Calculated properties

MgScPt4Si2 (Amm2) was studied in r2SCAN, where its theoretical band gap equals 0.00 eV.
Within PBEsol, ordered Cr$_2$Al$_{0.5}$Ga$_{0.5}$ (Cmmm, no. 65) is found to have a theoretical band gap of 0.00 eV.
Within r²SCANh, AgAlSiTe$_2$Se$_2$ (C2, no. 5) (33% unlike-species pairs, C2 ordering) is found to have a theoretical band gap of 2.12 eV.
BaLa$_5$S$_8$ (I$\bar{4}$, no. 82) was studied in HSE06, where its theoretical band gap equals 0.00 eV.
GeS$_2$ (germanium disulfide) (I$\bar{4}$2d, no. 122) was studied in SCAN, where its theoretical band gap equals 3.00 eV. Measurements on GeS2 (phase not stated) find a band gap of 3.4 eV.
Within DD-r²SCANH, Y$_2$C$_3$N$_6$ (C2/m, no. 12) is found to have a theoretical band gap of 4.29 eV.
Within HSE06, Ti$_3$AuIn$_2$ (P4/mmm, no. 123) is found to have a theoretical band gap of 0.00 eV.
Within evGW0@r²SCAN, Zn$_3$Y$_2$O$_6$ (R3m, no. 160) is found to have a theoretical band gap of 3.27 eV.
Mo$_3$Se$_4$Te$_2$ (P3m1, no. 156) (pressurized to 4 GPa) was studied in optB88-vdW, where its theoretical band gap equals 0.41 eV.
orthorhombic bismuth selenide (Pnma, no. 62) was studied in HSE06, where its theoretical band gap equals 1.51 eV. Experimentally, Bi2Se3 (tetradymite, R-3m) has a band gap of 0.27 eV (298 K).
Mn$_2$Pd$_3$Ni (C2/m, no. 12) ([010] axis strained uniaxially by -2.4%) was studied in r2SCAN, where its theoretical band gap equals 0.00 eV.
Within PBEsol+SOC, Sr$_2$Ni$_3$Sb$_4$ (P$\bar{4}$m2, no. 115) is found to have a theoretical band gap of 0.00 eV.
Within LDA, SnSi$_8$C (R3m, no. 160) (pressurized to 6 GPa) is found to have a theoretical band gap of 0.00 eV.
Within OFR2, ordered Ti$_2$Ga$_{0.5}$Al$_{0.5}$N (P$\bar{6}$m2, no. 187) is found to have a theoretical band gap of 0.00 eV.
Within PBEsol+D3(BJ), Ba2SiO4 (P21/m) (-3.6% biaxial strain in the (100) plane, other dimensions held) is found to have a theoretical band gap of 4.79 eV.
Within HSEsol, Ta$_3$O$_8$ (Pmma, no. 51) ([010] axis strained uniaxially by +1.5%) is found to have a theoretical band gap of 0.00 eV.
TaPd2Cu (P4/mmm) (on the lattice of TaAu2Cu) was studied in LDA, where its theoretical band gap equals 0.00 eV.
Ta$_2$MoO$_8$ (Cmm2, no. 35) (pressurized to 15 GPa) was studied in optB88-vdW, where its theoretical band gap equals 1.22 eV.
Within LDA, IrCoAl$_2$ (P4/mmm, no. 123) ((001) in-plane biaxial strain of +3%, no out-of-plane cell relaxation) is found to have a theoretical band gap of 0.00 eV.
Sn$_2$BiAsSe$_5$ (Cmc2$_1$, no. 36) (in the Sn$_2$BiSbSe$_5$ lattice) was studied in HSE06, where its theoretical band gap equals 0.33 eV.
Mn6C2O (P42/mnm) was studied in HSE12, where its theoretical band gap equals 0.00 eV.
ordered In$_{0.125}$Al$_{0.875}$As$_{0.875}$P$_{0.125}$ (Cm, no. 8) was studied in GW (G₀W₀@r²SCAN), where its theoretical band gap equals 1.99 eV.
hexagonal nickel nitride ([11$\bar{2}$0] axis strained uniaxially by -3%) was studied in MS-B86bl, where its theoretical band gap equals 0.00 eV.
Within HSE06+D3(BJ), C$_6$H$_8$N$_2$O$_2$Se (P2$_1$/c, no. 14) is found to have a theoretical band gap of 3.86 eV.
Within PBEsol+DMFT, CsRbNbCl$_4$Br$_2$ (I$\bar{4}$m2, no. 119) (uniaxial [001] strain of +3%, laterally clamped) is found to have a theoretical band gap of 0.00 eV.
C$_6$H$_{16}$O$_{14}$ (P$\bar{1}$, no. 2) (pressurized to 8 GPa) was studied in HSE06+D3, where its theoretical band gap equals 7.35 eV.
Within HSE06, ζ-Ta$_4$C$_3$ is found to have a theoretical band gap of 0.00 eV.
Within HSE06+D3, BiSb3S2Se2Te2 (Pm) (-3.6% uniaxial strain along [100]) is found to have a theoretical band gap of 0.66 eV.
Within rSCAN, RbK4CuBi2 (R-3m) is found to have a theoretical band gap of 0.63 eV.
Ti$_4$ZrSiN$_2$ (P$\bar{6}$m2, no. 187) was studied in r2SCAN, where its theoretical band gap equals 0.00 eV.
Rb$_2$LiAsF$_6$ (Fm$\bar{3}$m, no. 225) ([001] axis strained uniaxially by -3.6%) was studied in TASK, where its theoretical band gap equals 5.77 eV.
TaSiGe (P3$_1$12, no. 151) (uniaxial [0001] strain of -2.4%, laterally clamped) was studied in HSE03, where its theoretical band gap equals 0.00 eV. In the lab, unstrained TaSiGe (phase not stated) shows a band gap of 0 eV (metallic, no gap).